When Sb2Si2O7 in No. 12 is calculated with DFT-PBEsol (remark: doubtful: it relaxed to a cell whose proportions differ from the given one's by over 8%), the ε(0) is 21.